Crystal & Symmetry & System & Functional & Remark & Electron effective mass [m_e] & observed \\
\hline
Al2TeSe & P-6m2 & +4.5% shear strain between [11-20] and [0001] & PBE+D3(BJ) & doubtful & 0.43 & - \\
AlGa2ScN4 & Pm & uniaxially strained by +2% along [010] & DFT (PBEsol) & - & 0.26 & - \\
GaSc4N5 & C2/m & - & DFT (PBE) & - & 0.30 & - \\
Ga4In4P5As3 & Cm & uniaxially strained by +0.8% along [010] & DFT (PBE) & doubtful: the gap is so narrow that the bands may be inverted & 0.03 & - \\
cubic HfSrO3 & - & - & GLLB-SC & - & 0.58 & - \\
Ge3SiO8 & P2/m & (100)-plane biaxial strain: +2% & DFT (PBE) & - & 0.24 & - \\
In2GaP2As & P3m1 & - & DFT-LDA & - & 0.03 & - \\
Ge3Si5 & Cm & uniaxially strained by +1.5% along [100] & DFT-LDA & doubtful: the gap is so narrow that the bands may be inverted & 0.27 & - \\
Sn3MgO4 & P4mm & at 1.5 gigapascals & rev-vdW-DF2 & - & 0.42 & - \\
MgNaBO3 & C2/c & uniaxially strained by +1% along [100] & GLLB-SC & - & 0.52 & - \\
AlInO3 & R3m & - & vdW-DF & - & 0.22 & - \\
Zn2SSe & P-4m2 & (110)-plane biaxial strain: +1.5% & PBE+D3(BJ) & - & 0.13 & - \\
Al4SbAs2P & P-42m & in the Ga4SbAs2P lattice & revPBE & - & 0.17 & - \\
cinnabar-type HgTe & - & (0001)-plane biaxial strain: +2% & PBE+D3(BJ)-ATM+SOC & - & 0.41 & unstrained HgTe (zincblende, F-43m): electron mass = 0.03 m_e (300 K, density-of-states) \\
CdSnO3 & Pnma & +1.5% uniaxial strain along [010] & r2SCAN meta-GGA & - & 0.19 & - \\
ZrGeO4 & I-4m2 & at 8 gigapascals & DFT (PBE) & - & 0.62 & - \\
TiHfS4 & P-4m2 & - & PW91 & doubtful: the gap is so narrow that the bands may be inverted & 0.14 & - \\
WSnO5 & Pm & (010)-plane biaxial strain: +1.5% & r2SCAN meta-GGA & doubtful & 0.86 & - \\
Al2NP & P-6m2 & - & DFT-LDA & - & 0.13 & - \\
LaYTe3 & P3m1 & - & SCAN & - & 0.38 & - \\
Ba2CaWS6 & I4/m & - & DFT (PBEsol) & doubtful: the gap is so narrow that the bands may be inverted & 0.38 & - \\
SnZrBa2O6 & P4/mmm & - & r2SCAN meta-GGA & - & 0.39 & - \\
SrCdAsI & Pmm2 & - & revPBE & - & 0.22 & - \\
Ge4SSe3 & Cc & - & r2SCAN+rVV10 & - & 0.26 & - \\
As2Se3 & C2/m & uniaxially strained by -1% along [001] & DFT-LDA & - & 0.20 & unstrained As2Se3 (phase not stated): electron mass = 0.36 m_e \\
Ta2O5 & Pmmn & uniaxially strained by +1.5% along [001] & DFT (PBEsol) & - & 0.47 & - \\
Sn3Se5S & - & sheet, +2% biaxial strain in its plane & DFT-LDA & - & 0.33 & - \\
GeTi3O8 & R3m & +3.6% biaxial strain in the (0001) plane, other dimensions held & DFT (PBEsol) & - & 1.36 & - \\
ZnCd2MgTe4 & P3m1 & - & DFT (PBE) & - & 0.11 & - \\
ZnMgSi2O6 & R3 & - & optB88-vdW+U & - & 0.40 & - \\
α-AlLiO2 & - & - & r2SCAN+D3(BJ) & - & 0.52 & - \\
Zn3MgO4 & Pmm2 & +1.5% biaxial (001) strain at constant perpendicular cell length & BLYP+D3 & - & 0.21 & - \\